Simulation summary

According to HSE06, HfOsGe (space group P-62m) (remark: not checked against measurements; the lattice has imaginary phonons at 295 K in one or more functionals) has a product ρλ of resistivity and mean free path (constant mean free path, along a) of 44.2 ×10⁻¹⁶ Ω m², a product ρλ of resistivity and mean free path (constant mean free path, along c) of 7.36 ×10⁻¹⁶ Ω m² and a product ρλ of resistivity and mean free path (constant mean free path, averaged over directions) of 16.6 ×10⁻¹⁶ Ω m².
At the TASK level, Lu₂Ni₂In (space group Cmmm) (cell chosen so that a < b) (remark: not checked against measurements) shows a product ρλ of resistivity and mean free path (constant mean free path, along a) of 9.46 ×10⁻¹⁶ Ω m², a product ρλ of resistivity and mean free path (constant mean free path, along b) of 30.0 ×10⁻¹⁶ Ω m², a product ρλ of resistivity and mean free path (constant mean free path, along c) of 11.3 ×10⁻¹⁶ Ω m² and a product ρλ of resistivity and mean free path (constant mean free path, averaged over directions) of 13.2 ×10⁻¹⁶ Ω m².
According to r²SCAN + SOC, LuPdGe (space group Imm2) (r2SCAN structure, axes a < c < b) has a product ρλ of resistivity and mean free path (constant mean free path, along a) of 14.8 ×10⁻¹⁶ Ω m², a product ρλ of resistivity and mean free path (constant mean free path, along b) of 46.7 ×10⁻¹⁶ Ω m², a product ρλ of resistivity and mean free path (constant mean free path, along c) of 39.6 ×10⁻¹⁶ Ω m² and a product ρλ of resistivity and mean free path (constant mean free path, from the conductivity's mean over directions) of 26.2 ×10⁻¹⁶ Ω m².
At the r²SCAN + SOC level, Sc₃OsC₄ (space group Immm) (remark: not checked against measurements; the phonons aren't converged; the lattice has imaginary phonons at 295 K in one or more functionals) shows a product ρλ of resistivity and mean free path (constant mean free path, along a) of 28.1 ×10⁻¹⁶ Ω m², a product ρλ of resistivity and mean free path (constant mean free path, along b) of 9.39 ×10⁻¹⁶ Ω m², a product ρλ of resistivity and mean free path (constant mean free path, along c) of 53.2 ×10⁻¹⁶ Ω m² and a product ρλ of resistivity and mean free path (constant mean free path, averaged over directions) of 18.6 ×10⁻¹⁶ Ω m².